| Crystal | Symmetry | Functional | Remark | Highest Γ-point phonon frequency [cm⁻¹] |
|---|---|---|---|---|
| indium scandium zinc oxide InScZnO4 | R3m | SevenNet-0 (machine-learned potential) | without LO-TO splitting | 585 |
| Sn2GeSe6 | C2/m | PBE+D3(BJ) | without LO-TO splitting | 251 |
| TaNbP2 | Pc | PBEsol | without LO-TO splitting | 416 |
| ordered In0.5Ga0.5Sb | P3m1 | PBE | without LO-TO splitting | 193 |
| SnPtS2Se2 | P2/m | LDA | without LO-TO splitting | 310 |
| Zn2NCl | R3m | PET-OMAD-S+D3(BJ) (machine-learned potential) | without LO-TO splitting | 608 |
| NbSiC2 | R3m | PET-OMat-S (machine-learned potential) | without LO-TO splitting | 702 |
| Be-Fe-Ni compound BeFeNi2 | P4/mmm | SevenNet-0 (machine-learned potential) | without LO-TO splitting | 514 |
| lutetium indium aluminum arsenide Lu2InAl2As | Amm2 | PBE | without LO-TO splitting | 280 |
| Pt4Pd | C2/m | PET-MAD-S 1.6 (machine-learned potential) | without LO-TO splitting | 183 |
| ordered NiGe0.5Si0.5 | P21/m | PBEsol | without LO-TO splitting | 388 |
| cadmium tin phosphide CdSnP2 | R3m | PBEsol | without LO-TO splitting | 325 |